First-principles data

| compound | system | theory | remark | result |
|---|---|---|---|---|
| amorphous WO₃ with 4.1 × 10¹⁴ OH/cm² (model of W native oxide) | reaction Ru(tmm)(CO)3 → Ru(tmm)(CO)2* + CO (Ru(tmm)(CO)3 = tricarbonyl(trimethylenemethane)ruthenium) at a full inhibitor layer of trimethoxy(propyl)silane (bound by Si(nPr)(OMe)3 + H* → SiC5H13O2* + CH4O; 2.0 per nm²), less one molecule per cell,, 1.46 nm² slab cell, gas phase at 10 Pa | transition-state theory on HSE06-D3(BJ)//r²SCAN+rVV10 | not checked against measurements; from a constrained structure, not a true saddle; one patch of a glass that a learned potential made; with estimated vibrations | log10 of the rate constant of the reaction from the adsorbed state in s⁻¹ (250 °C) -8.0 |
| amorphous Ga-Zn-O with Ga:Zn = 1:2 | Ga atom (bonded to 4 O; 3.35 Å from the defect) at interstitial H (charge +1; as a hydroxyl; nearest metals Zn at 2.5 Å, Zn at 2.5 Å, Zn at 2.7 Å, Zn at 2.9 Å and Zn at 3.2 Å) | HSE06 on r²SCAN geometries | such values missed their lab check; a learned potential made the glass; includes a lasting rearrangement of the glass | quadrupole coupling C_Q of ⁷¹Ga -5.5 MHz |